(2×1)-reconstructed Si(100) with each dimer capped by one NH2 and one H (NH2 groups all on the same side of the row), reaction Si-H* + HfCl4 → Si-HfCl3* + HCl, 1.18 nm² surface unit cell | ωB97M-V//r2SCAN+rVV10 (remark: not checked against measurements) | reaction energy (from the separated reactants to the adsorbed products) 0.34 eV | reaction energy (from the separated reactants to the separated products) 0.65 eV | reaction energy (from the separated reactants to the separated products, with the surface annealed) 0.57 eV | desorption energy of the gaseous product 0.31 eV
OH-terminated wz-CoO(0001), 5.7 bridge-bonded OH per nm², a model for cobalt's native oxide, reaction C2H5O* + H2O → EtOH + OH* at a full inhibitor layer of ethanol (bound by EtOH + OH* → C2H5O* + H2O; 5.7 per nm²), 1.40 nm² periodic slab, gas held at 10 Pa | transition-state theory on optB88-vdW//r2SCAN+rVV10 (remark: r2SCAN+rVV10 missed its lab check on layers' densities and losses; includes a rearrangement of the surface; the reference surface relaxed to a lower form; this method nearly closes the oxide's gap) | Arrhenius activation energy of the reaction from the adsorbed state (250 °C) 0.58 eV | log10 of the rate constant of the reaction from the adsorbed state in s⁻¹ (250 °C) 7.8
bare TiN(100), reaction CH3O3S* → CH3O2S* + O* at a full inhibitor layer of methanesulfonic acid (bound by MeSO3H → CH3SO3* + ½ H2; 5.6 per nm²), 1.78 nm² cell | r2SCAN+rVV10 | Bader charge of the reacting Ti atom at the transition state 2.01 e | Bader charge of the reacting S atom at the transition state 2.27 e | Bader charge of the reacting O atom at the transition state -0.89 e
amorphous MoO3 with 4.1 OH per nm² (a model of molybdenum's native oxide), carrying the product of O-H* + Ru(EtCp)(NC4H4) → O-Ru(EtCp)* + pyrrole, reaction Ru(EtCp)* + H2 → RuH* + EtCpH, 1.46 nm² periodic slab, gas held at 10 Pa | transition-state theory on optB88-vdW//r2SCAN+rVV10 (remark: not checked against measurements; from a constrained structure, not a true saddle; one patch of a glass that a learned potential made; the precursor's own reaction is doubtful; with estimated vibrations) | log10 of the rate constant of the reaction from the adsorbed state in s⁻¹ (250 °C) 4.2